DFT results

* non-crystalline Si40N40O20, Si-site Pd: HSE (remark: this method failed its lab check in oxides; a learned potential made the glass) site-to-site standard deviation of the ε(0/-1) transition level relative to the valence band maximum 0.44 eV
* amorphous TiO2, interstitial C: HSE (remark: this method failed its lab check; a learned potential made the glass) site-to-site standard deviation of the ε(+3/+2) transition level relative to the valence band maximum 0.50 eV, site-to-site standard deviation of the ε(+4/+2) transition level relative to the valence band maximum 0.20 eV, site-to-site standard deviation of the ε(+2/0) transition level relative to the valence band maximum 0.09 eV
* non-crystalline Al50N50, Al-site Ru: HSE (remark: this method failed its lab check in oxides; a learned potential made the glass) site-to-site standard deviation of the ε(+3/+2) transition level relative to the valence band maximum 0.56 eV, site-to-site standard deviation of the ε(+2/+1) transition level relative to the valence band maximum 0.23 eV, site-to-site standard deviation of the ε(+1/0) transition level relative to the valence band maximum 0.28 eV, site-to-site standard deviation of the ε(0/-1) transition level relative to the valence band maximum 0.44 eV, site-to-site standard deviation of the ε(+3/+1) transition level relative to the valence band maximum 0.25 eV
* non-crystalline Al25Hf12.5O62.5, Ag interstitial defect: HSE (remark: this method failed its lab check; a learned potential made the glass) site-to-site standard deviation of the ε(+3/+2) transition level relative to the valence band maximum 0.28 eV, site-to-site standard deviation of the ε(+3/+1) transition level relative to the valence band maximum 0.21 eV
* non-crystalline Hf16.67Si16.67O66.67, Hf-site Ni: HSE (remark: this method failed its lab check; a learned potential made the glass) site-to-site standard deviation of the ε(-1/-2) transition level relative to the valence band maximum 0.40 eV, site-to-site standard deviation of the ε(-2/-3) transition level relative to the valence band maximum 0.28 eV